r2SCAN+rVV10 and r2SCAN gives C3H5LiO2 (lithium propanoate) (P21/c, #14) a strongest Raman line of 3004 cm-1, a strongest Raman line percent of area of 22, a strongest Raman line efficiency of 82 ×10⁻⁹ per cm per sr, a total Raman efficiency of 370 ×10⁻⁹ per cm per sr and a mean electronic permittivity of 2.27.

DFT-r2SCAN predicts that MgSO4 (Cmcm) has a strongest Raman line of 1001 cm-1, a strongest Raman line percent of area of 45, a strongest Raman line efficiency of 60 ×10⁻⁹ per cm per sr, a total Raman efficiency of 130 ×10⁻⁹ per cm per sr and a mean electronic permittivity of 2.51.

DFT-r2SCAN predicts that LiNbO2 (R3m) has a strongest Raman line of 448 cm-1, a strongest Raman line percent of area of 64, a strongest Raman line efficiency of 1400 ×10⁻⁹ per cm per sr, a total Raman efficiency of 2200 ×10⁻⁹ per cm per sr and a mean electronic permittivity of 8.16.

DFT-r2SCAN gives kappa-aluminium trifluoride a strongest Raman line of 396 cm-1, a strongest Raman line percent of area of 66, a strongest Raman line efficiency of 2.0 ×10⁻⁹ per cm per sr, a total Raman efficiency of 3.0 ×10⁻⁹ per cm per sr and a mean electronic permittivity of 1.83.

r2SCAN+rVV10 and r2SCAN predicts that Ag2TeSe2S (Cc) has a strongest Raman line of 193 cm-1, a strongest Raman line percent of area of 19, a strongest Raman line efficiency of 84000 ×10⁻⁹ per cm per sr, a total Raman efficiency of 430000 ×10⁻⁹ per cm per sr and a mean electronic permittivity of 13.38.

r2SCAN+rVV10 and r2SCAN gives As4Se2S3 (C2/c, #15) a strongest Raman line of 227 cm-1, a strongest Raman line percent of area of 20, a strongest Raman line efficiency of 19000 ×10⁻⁹ per cm per sr, a total Raman efficiency of 94000 ×10⁻⁹ per cm per sr and a mean electronic permittivity of 8.65.

DFT-r2SCAN gives CuAlTeSe (Cc) a strongest Raman line of 163 cm-1, a strongest Raman line percent of area of 55, a strongest Raman line efficiency of 3100 ×10⁻⁹ per cm per sr, a total Raman efficiency of 5600 ×10⁻⁹ per cm per sr and a mean electronic permittivity of 7.87.

DFT-r2SCAN gives AgMgAsO4 (I-4, #82) a strongest Raman line of 849 cm-1, a strongest Raman line percent of area of 47, a strongest Raman line efficiency of 140 ×10⁻⁹ per cm per sr, a total Raman efficiency of 290 ×10⁻⁹ per cm per sr and a mean electronic permittivity of 2.86.